First-principles data

We ran r²SCAN ΔSCF on r²SCAN+rVV10 geometries on an O atom (in C4H12O4Ti; bonded to C and Ti; accepting an H bond from O) of reacted Ti(OMe)4 (turned into C4H13O5Ti (with OH from the slab, on Si)) on Si(100)-2×1 surface saturated with H–Si–Si–OH dimers, all oriented the same way within a row (areal coverage of 0.85 per square nanometer) (remark: not checked against measurements; the surface is metastable, as it has a lower form; other products may be lower) and found that its core-level O 1s binding-energy shift (relative to O bonded to C and Ti in gaseous Ti(OMe)4) is -1.23 eV, its initial-state part of the O 1s shift (relative to O bonded to C and Ti in gaseous Ti(OMe)4) is 0.13 eV and its final-state (screening) part of the O 1s shift (relative to O bonded to C and Ti in gaseous Ti(OMe)4) is -1.36 eV. When a F_O-V_O pair in rutile GeO2 (#136) (charge 0, spin 1/2, about C2v symmetry, nucleus: O with 3 Ge at 1.84 to 1.99 Å, 1.99 Å from the atom with the most spin, mean of 4 alike) is calculated with r²SCAN on HSE06 geometries, the quadrupole coupling eQVzz/h of ¹⁷O is 7.36 MHz and the net spin on the atom (in its Voronoi cell) is 0.048 electrons. We ran HSE06-D3(BJ)//r²SCAN+rVV10 on the reaction Al* + F* + HNMe2(g) → Al(NMe2)* + HF(g) at a top Al atom (originally bonded to 3 F and 3 O) on surface-fluorinated α-Al2O3(0001), 10.2 F nm⁻² (1.37 nm² cell of a rebuilt version of the surface) (remark: not checked against measurements; the surface has many rebuilt forms, and lower ones may exist) and found that its reaction energy of the ligand's uptake is -0.17 eV. When an O atom (bonded to 2 In and 2 Zn; 3.09 Å from the defect) at an O vacancy holding two H (charge 0; as two H on metals; the missing O was bonded to 2 In and 2 Zn; nearest metals Zn at 2.0 Å, In at 2.1 Å, Zn at 2.5 Å, In at 2.7 Å and In at 3.4 Å) in amorphous In-Zn oxide (In:Zn = 1:1) is calculated with DFT (r2SCAN) (remark: such values missed their lab check; a learned potential made the glass; the structure isn't a minimum in HSE06), the quadrupole coupling C_Q of ¹⁷O is 3.07 MHz and the field-gradient asymmetry η is 0.71. When SZn (#186) (wurtzite, uniaxial tension along [2-1-10], all other stress components relaxed) is calculated with RPBE, the true tensile stress (at 1% tensile strain) is 0.82 GPa, the true tensile stress (at 2.5% tensile strain) is 1.99 GPa, the true tensile stress (at 5% tensile strain) is 3.79 GPa, the true tensile stress (at 7.5% tensile strain) is 5.33 GPa, the true tensile stress (at 10% tensile strain) is 6.58 GPa and the true tensile stress (at 12.5% tensile strain) is 7.59 GPa. We ran DFT (r2SCAN) on CdSe (#186) (wurtzite, uniaxial tension along [10-10], all other stress components relaxed) and found that its volume change (at 15% tensile strain) is 3.5 %, its volume change (at 17.5% tensile strain) is 4.2 %, its volume change (at 19.3% tensile strain) is 5.1 %, its volume change (at 20% tensile strain) is 5.5 %, its volume change (at 20.6% tensile strain) is 5.8 % and its volume change (at 21.2% tensile strain) is 6.8 %. When an O atom (bonded to 1 Ga and 3 Zn; 3.56 Å from the defect) at an O vacancy (charge 0; the missing O was bonded to 1 Ga and 3 Zn; nearest metals Ga at 1.4 Å, Zn at 1.7 Å, Zn at 2.0 Å, Zn at 2.3 Å and Zn at 3.4 Å) in a-GaZnO (Ga:Zn = 1:5) is calculated with DFT (r2SCAN) (remark: not checked against measurements; a learned potential made the glass; with the core hole its sign may differ), the initial-state O 1s binding-energy shift (relative to its element's mean in the defect-free film) is -0.02 eV and the initial-state O 1s binding-energy shift (relative to the same atom without the defect) is -0.15 eV. We ran DFT (r2SCAN) on Hf at the Σ7 symmetric tilt grain boundary with [0001] tilt axis and (21-30) boundary plane in hcp Ru (solute on the Ru site 2.7 Å away from the interface plane, boundary area of 0.61 nm² per solute atom) (remark: this method missed its lab check) and found that its segregation energy from a substitutional site in bulk Ru (negative if bound) is -1.06 eV. When the recoil ejection of H from the surface of H-Ge(100)(2×1) with one Ge-H bond on each dimer atom (PKA: outermost H, H-Ge bonds to the surface: 1, polar angle 25° from the outward normal, random unblocked azimuth, 1.28 nm² cell, 0 K) is calculated with DFT (r2SCAN) (remark: this method missed its lab check on differences between elements' cohesive energies), the frozen-atom removal energy (to take neutral H far away with every atom frozen) is 3.16 eV. When a Li_Ga-V_O pair in monoclinic Ga2O3 (O site with 3 Ga neighbours at a mean 1.91 Å and Ga site with 6 O neighbours at a mean 2.00 Å, magnetic moment 1 μ_B at q = -1 and 0 μ_B at q = -2, metastable configuration at q = -2) is calculated with HISS (remark: one charge is never the lowest (negative U); one vibration describes it poorly; such barriers missed their lab check, and real ones can be far lower), the classical capture barrier from the configuration-coordinate curves (electron capture at charge -1) is 0.06 eV and the Marcus capture barrier (electron capture at charge -1) is 0.07 eV. We ran PBEsol ΔSCF on r²SCAN+rVV10 geometries on an N atom (bonded to 2 C and Sb) of intact adsorbed Sb(NMe2)3 on adsorbate-free Cu(111) (areal coverage of 1.14 per square nanometer) (remark: its lab check passed, but had no case like this) and found that its core-level N 1s binding energy (from the Fermi level, calibrated to one measured line) is 397.71 eV. When the reactant complex of the gas-phase ligand exchange MoF5 + SiH(CH3)3 → MoHF4 + SiF(CH3)3 (doublet) is calculated with PBE0-D3(BJ)//ωB97X-D3(BJ) (remark: not checked against measurements), the enthalpy at 298 K relative to the separated reactants is -51.9 kJ/mol. When Te_P in AlInP2 (#115) is calculated with DFT (r2SCAN), the Bader charge of the Te atom (defect charge +1) is -1.06 e. When MoF6 adsorbed on bare Pd(111) (coverage 0.95 per nm², intact) is calculated with r²SCAN+rVV10 (remark: this method missed its lab check), the adsorption energy (negative if bound) is -0.98 eV. We ran HISS on Ta_Ga in GaP (total spin moment of 1 μB in the +1 charge state and 2 μB in the 0 charge state) and found that its mass-weighted displacement ΔQ between the charge states (+1/0) is 1.13 amu^½ Å and its largest displacement of an atom between the charge states (+1/0) is 0.03 Å. We ran RPBE on r²SCAN geometries on Ir_B in B2Ti (#191) (remark: not checked against measurements; may not be converged with the cell's size) and found that its solution energy (against bulk Ir and bulk B) is 6.07 eV. We ran r²SCAN molecular dynamics on one impact of a neutral 25 eV H atom on unsupported ML h-BN (normal incidence, on a line 0.71 Å from B and 0.73 Å from N, both at the top, slab at 0 K, depth measured down from the highest host atom, negative above it) (remark: one trajectory, not a mean) and found that its depth of the projectile (at 0.1 fs) is -2.76 Å, its depth of the projectile (at 1 fs) is -2.13 Å, its depth of the projectile (at 2 fs) is -1.50 Å, its depth of the projectile (at 2.9 fs) is -0.87 Å, its depth of the projectile (at 3.8 fs) is -0.34 Å and its depth of the projectile (at 3.9 fs) is -0.25 Å. We ran transition-state theory on PBEsol with r²SCAN+rVV10's prefactor on Pd adatom at a close-packed Au(100) step (remark: the same calculation in r2SCAN+rVV10 missed its lab check on barriers) and found that its rate per path of hopping on the terrace (25 °C) is 0.00011 s⁻¹, its rate per path of hopping on the terrace (100 °C) is 0.23 s⁻¹, its rate per path of hopping on the terrace (250 °C) is 1300 s⁻¹ and its rate per path of hopping on the terrace (400 °C) is 160000 s⁻¹. When N on O's site next to interstitial H in InGaZnO4 (P2/m) (with its cations ordered, on the O site with 2 Ga + 2 Zn neighbours at a mean 2.03 Å, net spin 1 μB at charge +3 and 0 μB at charge +2, in a metastable form at charge +2) is calculated with DFT (r2SCAN) (remark: one charge is never the lowest (negative U); the pair isn't bound at some charges; one charge would lose its carrier to a band), the mass-weighted displacement ΔQ between the charge states (+3/+2) is 3.14 amu^½ Å and the largest displacement of an atom between the charge states (+3/+2) is 0.24 Å. We ran rev-vdW-DF2 on the reaction Al(iPr-amd)* → Al* + iPr-amd* on Al/Cu-terminated η2-CuAl(001) (axes b < c < a) (iPr-amd: N,N'-diisopropylacetamidinate) (remark: this method missed its lab check) and found that its activation barrier from the adsorbed reactant is 0.63 eV. When Mn on Hf's site in HfZrO4 (Pc) (polar orthorhombic phase, Hf and Zr in alternate (001) planes, charge +1, spin 2, about C1 symmetry, nucleus: Zr with 7 O at 2.02 to 2.33 Å, 3.28 Å from the atom with the most spin) is calculated with PBEsol on HSE06 geometries (remark: hardly checked against measurements for such a metal; a state with opposed spins is lower; the ground state is unsure; the isotropic part is numerically unsure by about 3 MHz; the isotropic part lacks core polarization), the isotropic ⁹¹Zr hyperfine coupling a is -4.34 MHz. When the reaction SiCl4(g) + H* → SiCl3* + HCl(g) (exchange with a surface group; the two bonds swap partners) at a surface Sn atom next to Ge on H-covered Ge(001)-2×1 (2.56 nm² cell) is calculated with r²SCAN+rVV10 (remark: not checked against measurements), the reaction energy (from the separated reactants to the separated products) is 0.28 eV. We ran DFT (r2SCAN) on Y migration by the vacancy mechanism in V2N (P-31m) (on V's site, paired with a vacancy of V) (remark: not checked against measurements) and found that its solute-vacancy binding energy (positive if they attract) is 1.20 eV. We ran BEEF-vdW + harmonic transition-state theory on rescaled rev-vdW-DF2 geometries and vibrations on outward diffusion of H at the TiN(100) surface (1.4 H atoms/nm², from its most stable site 2.15 to 4.3 Å deep to that up to 2.15 Å deep, no tunneling) (remark: not checked against measurements) and found that its log10 of the rate constant in s⁻¹ (200 °C) is 5.9, its log10 of the rate constant in s⁻¹ (300 °C) is 7.2 and its log10 of the rate constant in s⁻¹ (400 °C) is 8.1. When a Si_Ga-V_As pair in AsGa (charge-state-specific ground-state geometry) is calculated with hybrid DFT (HSE06), the relaxation volume (charge 0) is -17.2 Å³, the slope of the formation energy with tensile biaxial strain in the (001) plane (charge 0, minimum over orientations) is 44 meV/%, the slope of the formation energy with tensile biaxial strain in the (001) plane (charge 0, maximum over orientations) is 179 meV/%, the slope of the formation energy with tensile strain under uniaxial stress along [110] (charge 0, minimum over orientations) is -5 meV/% and the slope of the formation energy with tensile strain under uniaxial stress along [110] (charge 0, maximum over orientations) is 163 meV/%. When the removal of one surface atom as NO(g) on initially bare ZrN(100), after replacing 2.4 N per nm² by O (0.84 nm² cell) is calculated with rev-vdW-DF2//r²SCAN+rVV10 (remark: not checked against measurements; an upper bound), the removal energy (at the easiest site found, with any ligands taken from the surface) is 10.20 eV. When an O atom (bonded to 2 In and 1 Ga at 1.81 to 2.13 Å) in non-crystalline In–Ga–Zn oxide with [In]:[Ga]:[Zn] = 3:2:1 (quenched, defect-free, sample ID 3) is calculated with HSE06 on r²SCAN geometries (remark: such values missed their lab check; a learned potential made the glass), the quadrupole coupling C_Q of ¹⁷O is 5.10 MHz. We ran G0W0@ωB97X-D3(BJ)//ωB97X-D3(BJ) on gaseous NiMe2(tmeda) (name: dimethyl(tetramethylethylenediamine)nickel) (remark: not checked against measurements) and found that its binding energy of occupied level 7 (counted from the highest, with levels of like energy grouped) is 11.0 eV, its binding energy of occupied level 8 (counted from the highest, with levels of like energy grouped) is 11.2 eV, its binding energy of occupied level 9 (counted from the highest, with levels of like energy grouped) is 11.6 eV, its binding energy of occupied level 10 (counted from the highest, with levels of like energy grouped) is 12.1 eV, its binding energy of occupied level 11 (counted from the highest, with levels of like energy grouped) is 12.3 eV and its binding energy of occupied level 12 (counted from the highest, with levels of like energy grouped) is 12.9 eV. When an O atom (bonded to 1 In and 3 Zn at 1.94 to 2.16 Å) in amorphous In-Ga-Zn oxide (In:Ga:Zn = 4:1:1) (defect-free, quenched sample 6) is calculated with HSE06 on r²SCAN geometries (remark: such values missed their lab check; a learned potential made the glass), the quadrupole coupling C_Q of ¹⁷O is 2.62 MHz. We ran DFT (r2SCAN) on GaN:Zn,Zr (16.7 and 16.7 cat%, respectively), layered hexagonal structure with the layers fixed flat (on a wurtzite-phase (0001) template at -2% epitaxial strain, single quasirandom Ga32Zn8Zr8N48 supercell) (remark: not checked against measurements) and found that its lattice constant a is 3.208 Å and its lattice constant c is 5.334 Å. We ran DFT (r2SCAN) on a Zn atom (bonded to 4 O at 1.94 to 2.05 Å) (the lower in coupling of 2 such) in non-crystalline In–Ga–Zn oxide with [In]:[Ga]:[Zn] = 1:3:6 (quenched, defect-free, sample ID 7) (remark: such values missed their lab check; a learned potential made the glass) and found that its quadrupole coupling C_Q of ⁶⁷Zn is 9.4 MHz and its field-gradient asymmetry η is 0.82. We ran rev-vdW-DF2 on outward diffusion of O at the Si-terminated TaSi2(10-12) surface (the most weakly bound atom of an adsorbed layer of 9.8 O atoms/nm² (10 per cell), with the others left on the surface, from its most stable site 2.15 to 4.3 Å deep to that up to 2.15 Å deep) (remark: not checked against measurements; the saddle leads to a state with a displaced host atom; not the effective barrier, as the route passes a lower minimum that would trap the atom) and found that its energy of the saddle point relative to the starting site (without zero-point energy) is 0.75 eV.